First-principles data

KB₂SbO₆ (R3̄); HSE06 hybrid DFT; lattice constant a 4.885 Å; lattice constant c 18.43 Å
K5RbBr6 (Cm); DFT-LDA; formation energy -2.08 eV/atom
Mg₂ZrPt₉ (P4/mmm), palladium-on-platinum substitution (site 1 of 4), 1 in 18; DFT (PBEsol); substitution energy 0.23 eV
Ca₂OCl₂ (P3̄m1); rVV10; volume 21.1 Å³/atom
ε-FeSi, iridium-on-silicon substitution, 6.25% Ir; r²SCAN+rVV10 (remark: doubtful: the moment doesn't fit the electron count, so bands are partly filled on this k-mesh); computed gap between filled and empty levels 0.000 eV
Ti₄CuZn (P4/mmm); DFT-LDA (remark: doubtful: it includes the strain energy of another functional's geometry); formation energy -0.14 eV/atom
Ni₅Cu₆ (C2/m); DFT (PBEsol); density of states within about 0.4 eV of the Fermi level 1.219 states/eV per atom
CV2 (P-3m1); r²SCAN-L; density of states within about 0.4 eV of the Fermi level 0.572 states/eV per atom
Y₃PdCu₂ (P4/mmm), (110) surface plane, 4.9 Å film; HSE06 hybrid DFT; density of states within about 0.2 eV of the Fermi level 0.693 states/eV per atom
ZrSnS₂Te₂ (P3̄m1), neutral sulfur vacancy, 24-atom cell, from the pure elements; PET-OMat-S (machine-learned potential) (remark: doubtful: it includes the strain energy of another functional's geometry); formation energy 3.12 eV
In₂Ga₃Sb₅ (F222); N12; density of states within about 0.4 eV of the Fermi level 0.432 states/eV per atom
Sc2MnPd9 (P4/mmm); r2SCAN meta-GGA; lattice constant a 3.950 Å; lattice constant c 11.86 Å